First-principles data

Q: What does ωB97X-D3(BJ) give for the gas-phase abstraction Ir(EtCp)(CO)2 + OH → Ir(cyclo[C(CH2CH2)CHCHCHCH])(CO)2 + H2O?
A: The Δ_rS(298 K, 1 bar) is 13.3 J/(mol K) and the ZPE correction to ΔH_rxn is -6.2 kJ/mol.

Task: estimate the LDA result for polar orthorhombic (Pca21) HfO2 with Ba on 6.25% of the cation sites and Nb on 12.5% of the cation sites (stress-free, one quasi-random Hf26Nb4Ba2O64 cell, single domain, axis 1 the long one and 3 along the polarization as counted from fluorite) (remark: not checked against measurements).
Answer: C11 366 GPa, C22 360 GPa, C33 349 GPa, C23 130 GPa, C13 119 GPa and C12 151 GPa

Task: estimate the r²SCAN result for a Zn atom (bonded to 4 O; 3.55 Å from the defect) (the lower in shift of 2 such) at interstitial H (charge -1; as H on metal; nearest metals Zn at 1.6 Å, In at 1.9 Å, Zn at 2.7 Å, Zn at 3.0 Å and Zn at 3.1 Å) in amorphous oxide of In and Zn in the atomic ratio 1:3 (remark: not checked against measurements; a learned potential made the glass; usually not the lowest form at this charge; without the cell's charged background, about 0.2 eV higher per unit of positive charge; with the core hole its sign may differ).
Answer: initial-state Zn 1s core-level binding energy shift relative to the Zn average in the defect-free film -0.07 eV and Zn 1s binding energy shift without final-state effects, relative to the same atom in the absence of the defect 0.25 eV

Q: What does r2SCAN+rVV10//rev-vdW-DF2 give for the elementary step MoO2Br2* → MoOBr2* + O* on the Si termination of Mo3Si(110) at 7.4 nm⁻² Br precoverage (surface cell area 1.35 nm²) (remark: the same calculation in rev-vdW-DF2 missed its lab check on clean surfaces' barriers; the layer rearranges into a higher form than its reference, and a lower one may exist; no saddle, and the path may rise further)?
A: The E_max(proposed path) − E(adsorbed reactant) is 0.47 eV.

Q: What does r²SCAN give for a Ga atom (bonded to 4 O; 3.90 Å from the defect) at an O vacancy (charge +2; the missing O was bonded to 1 In and 2 Ga; nearest metals Ga at 2.0 Å, In at 2.1 Å, In at 2.8 Å, Ga at 3.0 Å and Ga at 3.1 Å) in amorphous InGaZnO4 (cooled at 270 K/ps) (remark: such values missed their lab check; a learned potential made the glass)?
A: The ⁷¹Ga quadrupolar coupling constant C_Q is 9.3 MHz and the EFG asymmetry parameter η is 0.82.

Task: estimate the r2SCAN+rVV10 result for the reaction O-Ni(acac)* + H2S → O-Ni(SH)* + Hacac (co-reactant's ligand exchange; following O-H* + Ni(acac)2 → O-Ni(acac)* + Hacac; the grafted Ni is bonded to one O and one OH of the surface) on hydroxylated α-cristobalite SiO2(101) with 4.9 single silanols per nm² (1.63 nm² surface cell).
Answer: formed Ni-S bond length in the final state (FS) 2.14 Å and formed H-O bond length in the final state (FS) 0.96 Å

Q: What does r2SCAN+rVV10 on rescaled r2SCAN geometries give for interstitial F in Ni2Al3 (P-3m1) (under 1 bar of F2, if no compound forms) (remark: not checked against measurements; beyond the dilute limit, so only a formal value)?
A: The log₁₀ c_eq (dissolved F atoms per host atom, T = 100 °C) is 32.0, the log₁₀ c_eq (dissolved F atoms per host atom, T = 400 °C) is 16.0 and the log₁₀ c_eq (dissolved F atoms per host atom, T = 800 °C) is 8.7.

Task: estimate the r2SCAN+rVV10 result for a slab model of the orthorhombic Pca21 HfO2 (001) surface (free-standing, 2 cation layers) (polar axis along c, 2 H2O adsorbed on each surface per 26 Å² cell) (remark: not checked against measurements; it may have no barrier to the lower form; sensitive to the arrangement of H; only metastable; the k-mesh can miss a band edge).
Answer: ionisation potential at the positive polar surface 5.37 eV, IE of the P⁻ face 5.76 eV, electron affinity of the positive polar surface 0.71 eV, EA of the negatively polarized surface 1.10 eV and calculated VBM–CBM gap (counting any surface states) 4.7 eV

Task: estimate the PBEsol on rescaled r2SCAN geometries result for a free-standing 0.71 nm thick (111) film of Au (Fm-3m) (3 atomic layers, with 6.8 F atoms/nm² adsorbed in an ordered layer on the top face, 300 K, current along [1-21]) (remark: not checked against measurements).
Answer: Sharvin conductance per unit width 6.77 G₀/nm, ballistic conductance per unit area 0.741 ×10¹⁵ S/m², ratio of ballistic conductance per cross-sectional area to that of the bulk 0.839, σ/σ_bulk (same constant τ) 0.692 and fraction of the adsorbate-free film's ballistic conductance along the same lattice direction 0.807

Q: What does RPBE give for in-plane diffusion of Si in the Σ3 (111)/[1-10] symmetric tilt GB of BCC Mo (remark: the same calculation in r2SCAN missed its lab check)?
A: The Si interstitial(cy) migration barrier along [1-10] is 1.68 eV and the Si interstitial(cy) migration barrier along [11-2] is 1.68 eV.

Task: estimate the RPBE on rescaled r2SCAN geometries result for B migration by the interstitial mechanism in TiSi2 (Cmcm) (on the way B takes a site of Si and pushes that atom out) (remark: not checked against measurements; one hop wasn't confirmed by a DFT saddle, so a barrier may be higher; reaching this path from the most stable site may cost more).
Answer: migration energy E_m within the (010) plane excluding ZPE 1.36 eV and energy barrier to diffusion parallel to the (010) plane with zero-point vibrational energy from r2SCAN 1.32 eV

Task: estimate the r2SCAN+rVV10//rev-vdW-DF2 result for Hf(HF)NF2 adsorbed on Hf/N-terminated HfN(100) (remark: the same calculation in rev-vdW-DF2 missed its lab check).
Answer: formation energy taking Hf(s), HF(g), NH3(g) and H2(g) as the reference states -6.61 eV

Task: estimate the r2SCAN+rVV10 result for the reaction WF6 → WF5* + F* (dissociative adsorption) on 0.5 ML O/W(110) in the (2×1) phase with O in threefold hollows (1.13 nm² surface cell).
Answer: ΔE_ZPE of adsorption, prior to reaction -0.02 eV

Q: What does GGA-PBEsol give for substitutional W (Ta site) at the mixed-character 1/2⟨111⟩ dislocation with 71° between line and Burgers vector in cubic Ta (Im-3m) (1/2⟨111⟩(110) slip system, dislocation line along ⟨111⟩, one defect every 8.5 Å along the dislocation)?
A: The shortest interatomic distance to W in the bulk crystal is 2.80 Å and the Löwdin partial charge of W in bulk material is 0.12 e.

Task: estimate the r2SCAN molecular dynamics result for the recoil ejection of TiCl4 from the surface of TiN(100), initially bare, with N swapped for 3 Cl at 2.8 nm⁻² (Ti at z_top − 0.48 Å (z_top = highest atom), TiCl4 kicked as one unit along the outward normal with its shared ligands, bonded to the surface via 1 Ti-N and 4 Cl-Ti, A = 0.71 nm², T = 0 K, 8.415 eV recoil, single trajectory).
Answer: potential energy change at 19.22 fs 1.96 eV, potential energy change at 41.68 fs 3.95 eV, potential energy change at 66.94 fs 5.25 eV, potential energy change at 100.62 fs 5.97 eV and potential energy change at 139.92 fs 4.98 eV

Q: What does ωB97X-D3(BJ) give for the product complex of the gas-phase protolysis MoCl4F + HF → MoCl3F2 + HCl (doublet)?
A: The Mo–Cl distance (bond broken in the reaction) is 2.76 Å, the Mo–Cl Mayer BO (bond cleaved in the reaction) is 0.38, the H–F distance (bond broken in the reaction) is 3.23 Å, the H–F Mayer BO (bond cleaved in the reaction) is 0.00, the Mo–F separation for the bond created by the reaction is 1.81 Å and the Mayer bond order of the new Mo–F bond made by the reaction is 0.99.

Q: What does optB88-vdW on rev-vdW-DF2 geometries give for an ordered monolayer of the alcohol C4H10O (R-OH → RO* + ½ H2, R = butyl) on adsorbate-free Al(111) surface (molecular coverage 4.15 nm⁻², 2 per periodic cell) (remark: not checked against measurements; noisy by about 0.05 eV)?
A: The Φ_bare is 4.21 eV.

Task: estimate the PBEsol on HSE06 geometries result for B on Al's site next to Be on Al's site in wurtzite AlN (P63mc) (charge 0, spin 1/2, about C1 symmetry, nucleus: Al with 4 N at 1.86 to 1.96 Å, 1.96 Å from the atom with the most spin).
Answer: aluminum-27 nuclear quadrupole coupling eQV_zz/h 6.22 MHz and spin density integrated over the atom's Voronoi cell 0.003 electrons

Q: What does r²SCAN give for polar orthorhombic Hf0.5Zr0.5O2 with Ti substituting for 12.5% of the cations (single-domain (001) epitaxial film at -2% in-plane biaxial strain, single Hf14Zr14Ti4O64 SQS, 1 ∥ long axis, 3 ∥ polarization defined relative to the fluorite phase) (remark: not checked against measurements)?
A: The C11 is 403 GPa, the C22 is 396 GPa, the C33 is 406 GPa, the C23 is 140 GPa, the C13 is 110 GPa and the C12 is 167 GPa.

Q: What does ωB97M-V/SMD//B3LYP-D4 give for the aqueous cleavage of the Si-C bond of SiH-CH2 at a corner of the cage Si4(CH2)6, whose other corners bear H (a cluster model of SiC) by acid hydrolysis with H3O⁺ (3 additional explicit water molecules, 1 M etchant, dissociative pathway) (remark: this method missed its lab check; probably too high, as the hydronium must stay beside the bond)?
A: The Gibbs free energy barrier at 25 °C (largest rise from the reactants or any preceding minimum) is 169.0 kJ/mol, the base-10 logarithm of the per-bond Eyring rate in s⁻¹ at 25 °C and an etchant concentration of 1 mol L⁻¹ is -16.8 and the log10 k_Eyring (second order, per bond, k in L mol⁻¹ s⁻¹, dilute limit, 25 °C) is -16.8.

Task: estimate the r²SCAN result for O trapped at a vacancy of C in Ti2CN (I41/amd) (O next to 6 Ti, one N atom moved from its own site to a site of C).
Answer: smallest ħω of the three localized O modes in a rigid host lattice 46 meV, intermediate ħω of the three localized O modes in a rigid host lattice 47 meV and energy of the highest of the three local vibrational modes of O in a frozen host lattice 48 meV

Q: What does PBEsol on HSE06 geometries give for Sc(Si) in sinoite (Si2N2O) (charge +1, spin 1, about C1 symmetry, nucleus: Sc with 1 O at 1.85 Å and 4 N at 1.97 to 2.87 Å, part of the defect, 2.17 Å from the atom with the most spin) (remark: not checked against measurements; the sign means little, as η is near 1)?
A: The C_Q(⁴⁵Sc) is 49.6 MHz.

Q: What does r²SCAN give for CdSe (P63mc) (wurtzite structure, in shear on (0001) along [2-1-10], other stresses relaxed)?
A: The Cauchy shear stress at 21% shear strain is 2.16 GPa, the Cauchy shear stress at 24.5% shear strain is 2.31 GPa, the Cauchy shear stress at 28% shear strain is 2.37 GPa and the Cauchy shear stress at 31.5% shear strain is 2.29 GPa.

Task: estimate the r2SCAN molecular dynamics result for the recoil ejection of SiF from the surface of H-terminated Si(110) (initially one H per surface Si) with 2.4 H atoms per nm² replaced by F (T = 0 K, supercell area 1.25 nm², one trajectory following a 10.07 eV outward normal recoil of the whole SiF species, with its Si atom 1.31 Å deeper than the topmost atom and 3 Si–Si bonds to the surface).
Answer: Δz of SiF at 92.09 fs 3.51 Å and Δz of SiF at 119.09 fs 4.01 Å

Q: What does RPBE//rev-vdW-DF2 give for Si2H6 on the Si-terminated (10-12) surface of TaSi2 precovered with 15.7 F/nm² (surface cell area 1.53 nm²) (remark: the same calculation in rev-vdW-DF2 missed its lab check on clean surfaces; the surface itself rearranges; the layer rearranges into a lower form than its reference; it may split as it lands; the layer has a lower arrangement that the search missed; the search may have missed a lower arrangement of the layer; may include a further rebuilding of the surface)?
A: The adsorption energy E_ads (negative = bound) is 0.30 eV.

Q: What does LAK with a full core hole on r2SCAN geometries give for an O atom (of a hydroxyl; neighbours Ga at 1.93 Å (which has 5 O), In at 2.41 Å (7 O); H at 0.971 Å; 0.97 Å from the defect) at interstitial H (charge +1; as a hydroxyl; nearest metals Ga at 2.3 Å, In at 2.7 Å, Ga at 3.1 Å, In at 3.3 Å and Ga at 3.3 Å) in amorphous oxide of In and Ga in the atomic ratio 1:2 (spectrum broadened by 1 eV, photon energies calibrated using the experimental ZnO peak) (remark: such values missed their lab check; a learned potential made the glass)?
A: The O K-edge absorption threshold (taken at a cross-section of 0.25 Mb) is 533.61 eV, the intensity-weighted mean energy of the O K-edge absorption (528–548 eV) is 538.92 eV, the location of the 1st of 3 maxima in the O K-edge absorption cross-section is 535.4 eV, the O K-edge absorption peak energy (2nd of 3 peaks) is 539.0 eV and the energy position of peak 3 of 3 in the O K-edge absorption spectrum is 546.3 eV.

Task: estimate the HISS result for the C(i)–Mg(Si) pair in 4H-SiC (quasi-cubic (k) Si site, total magnetic moment 0 μB for q = +2 and 1 μB for q = +1, metastable configuration for q = +2) (remark: it has rearranged away from the named sites; the same atoms are lower as another defect; such values missed their lab check).
Answer: vertical emission energy for radiative capture of an electron by the defect in charge state +2 2.59 eV and Franck-Condon photoionization energy for hole release from charge +2 1.09 eV

Task: estimate the r²SCAN result for Na_Zn at the perfect screw dislocation in cubic ZnSe (F-43m) (b = 1/2⟨110⟩, line direction ⟨110⟩, lowest-energy core structure found, one defect per 16.0 Å of line) (remark: this method missed its lab check in Si; the core shifts or is rebuilt, so it depends on the defects' spacing).
Answer: segregation energy to the dislocation with E_F at VBM + 0.12 eV, sign chosen so that positive means attraction 1.35 eV and segregation energy to the dislocation with E_F at VBM + 1.77 eV, sign chosen so that positive means attraction 0.90 eV

Q: What does r2SCAN+rVV10 give for the reaction Zr(hfac)3* + F* → Zr vacancy + ZrF(hfac)3(g) at a top Zr atom (originally bonded to 6 F; already out on the surface, 6.4 Å from its lattice site) on m-ZrO2(-111) fluorinated to 18.0 F per nm² (with surface reconstruction, 1.33 nm² surface cell) (remark: not checked against measurements; crowded by its periodic images; the surface has many rebuilt forms, and lower ones may exist; the surface is metastable, as it has a lower form)?
A: The etch product desorption energy is 3.26 eV.

Q: What does GGA-PBEsol give for diffusion of C along the Cu(111)–TaN(0001) coincidence boundary, with Ta-terminated WC-type TaN (commensurate 4:3 interface supercell, rotated 30°, TaN strained -0.6%/-0.6%) (remark: the same calculation in r2SCAN missed its lab check; an idealized interface; some host atoms leave their sites in the lowest form)?
A: The segregation energy referenced to the solute's lowest-energy site in bulk Cu (negative values favor segregation) is -1.95 eV.

Q: What does r2SCAN ΔSCF on r2SCAN+rVV10 geometries give for a C atom (in CH3; bonded to 3 H, and to Ga of the surface) of reacted AlMe3 (split into C2H6Al (on Ga and O) and CH3 (on Ga)) on bare β-Ga2O3 (010) surface (adsorbate coverage of 0.73 per nm²) (remark: its lab check passed, but had no case like this; the surface is metastable, as it has a lower form; other products may be lower)?
A: The E_B(C 1s) (adsorbate-free surface E_vac = 0, calibrated to one experimental line) is 289.27 eV.

Task: estimate the HISS + transition-state theory with a kT/h prefactor result for a Si dangling bond back-bonded to three C atoms near the SiO2/4H-SiC(11-20) interface (0.8 Å into the 4H-SiC from interface 1, total charge +1, reaction: Si-H + H in a bond of the channel → bare Si + H2) (remark: one path at one site in one model; the bonds that change differ from those named; the H2 is bound to the site; may include a change elsewhere in the stack; the same calculation in HSE06 missed its lab check).
Answer: order of magnitude, log10(k/s⁻¹), of the forward rate with zero-point vibrational energy correction at 125 °C -1.3, order of magnitude, log10(k/s⁻¹), of the forward rate with zero-point vibrational energy correction at 400 °C 4.7, log10(k_rev/s⁻¹) with zero-point energy correction at 125 °C 0.9 and log10(k_rev/s⁻¹) with zero-point energy correction at 400 °C 6.0